{"compound": "Pb2I3Br", "space_group": "P-3m1", "system": "on the lattice of Ba2I3Br", "method": "DFT (LDA)", "remark": "doubtful", "hole effective mass (harmonic mean over directions) [m0]": 0.925}
{"compound": "Na2CdMnCl6", "space_group": "R3", "method": "PET-OMat-S (machine-learned potential)", "polycrystalline shear modulus in the Voigt-Reuss-Hill approximation [GPa]": 11.72, "isotropic Young's modulus in the Voigt–Reuss–Hill (VRH) scheme [GPa]": 31.33, "elastic stiffness c11 [GPa]": 48.06, "elastic stiffness c12 [GPa]": 25.47, "elastic stiffness c13 [GPa]": 24.06, "elastic stiffness c33 [GPa]": 45.31}
{"compound": "ordered CdSn₀.₅Ge₀.₅PBi", "space_group": "C2", "method": "WC", "remark": "doubtful: it includes the strain energy of another functional's geometry", "formation energy from the elements [eV/atom]": 0.09}
{"compound": "ordered Y₄FeIn₀.₅Ga₂.₅", "space_group": "I4/mmm", "method": "DFT-PBEsol", "magnetic moment [μ_B/atom]": 0.13}